Calculated properties

non-crystalline SiO2 with 4.1 F atoms per square nanometre, ligand transfer F* + SiCl(CH3)3 → Cl* + SiF(CH3)3, which hands Cl to a top Si atom (originally bonded to 3 O and 1 F), 1.45 nm² supercell by ωB97M-V//r2SCAN+rVV10 (remark: not checked against measurements; one patch of a glass that a learned potential made; the surface is metastable, as it has a lower form) => reactant adsorption energy before reaction (negative means binding) -0.44 eV, reaction energy from the separated reactants to the separated products 0.16 eV, reaction energy to the adsorbed products, referenced to the separated reactants, excluding desorption -0.11 eV, ΔE_des of the gaseous product 0.28 eV
a-Si3N4 (NH2 areal density = 4.3 nm⁻², NH areal density = 4.3 nm⁻²), etch step (*N)3Si(NH2) + HF(g) → (*N)3SiF + NH3(g) (HF replacing NH2, with a neighbouring group of the surface as the proton's relay), initial d(Si-N) = 1.73, 1.73, 1.79, 1.79 Å at the reacting Si, 1.73 Å bond broken, cell area 1.16 nm² by HSE06-D3(BJ)//r2SCAN+rVV10 (remark: not checked against measurements; one patch of a glass that a learned potential made; one site of one small amorphous model; the surface is metastable, as it has a lower form) => E_ads of the reactant (negative if bound) -0.94 eV
(111) surface of silicon with every outermost atom terminated by a single hydrogen atom, etch step (*Si)3Si(OCH3) + HF(g) → (*Si)2SiF(OCH3) + *SiH (HF breaking the Si-Si back bond), cell area 1.15 nm² by RPBE//r2SCAN+rVV10 (remark: not checked against measurements) => E_ads of the reactant (negative if bound) -0.18 eV, relative energy of the product (separated reactants = 0) -0.03 eV
otherwise hydrogen-covered germanium (001)-(2×1) surface, reaction PH2C(CH3)3(g) → PH2* + C(CH3)3* (dissociative adsorption) at the two atoms of one dimer (bare Ge and bare Ge), 2.56 nm² supercell by RPBE//r2SCAN+rVV10 (remark: not checked against measurements) => reactant adsorption energy (negative if bound) -0.49 eV, product energy referenced to the separated reactants -0.74 eV